Calculated properties

According to DFT (LDA), Zr2IrRu3 (space group R-3m, rhombohedral) (+1.5% biaxial (0001) strain at constant perpendicular cell length) (remark: doubtful: the average over energy may be far from the value at the Fermi level itself, and can even change the other way) has a density of states within about 0.2 eV of the Fermi energy of 1.183 states/eV per atom.

According to GFN1-xTB (tight binding), Be3HgSe4 (space group P-43m, cubic) has an isotropic aggregate VP of 4.846 km/s, a transverse sound velocity vt of the polycrystalline aggregate of 2.856 km/s and an elastic Debye temperature θD of 351.3 K.

At the DFT-PBEsol level, wurtzite copper(I) hydride ((0001) plane strained biaxially by +1.2%) shows a strain along the (0001) plane normal of -1.700 %.

According to DFT-PBEsol, LiCuGa2Se2S2 (space group C2) (remark: doubtful: two programs disagree under PBEsol) has a mean atomic volume of 21 Å³/atom.

At the DFT-HSE06 level, CsCuBr3 (space group I4/mmm) (+1.6% uniaxial strain along [001]) shows a computed Eg (direct) of 0.736 eV, a strain energy Es of 0.535 meV atom⁻¹ and a longitudinal stress in uniaxial tension (+) or compression (−) of 0.262 GPa.

At the CAM-B3LYP level, C9H8BrNO (space group P-1, triclinic) shows a computed energy band gap of 7.0 eV.

At the DFT-r2SCAN level, Fe3PtNi2 (space group P3m1) shows a net magnetization of 1.7 μ_B/atom.

According to SevenNet-0 (machine-learned potential), LaFePdSb2 (space group P4/nmm, tetragonal) has an incompressibility of 71 GPa.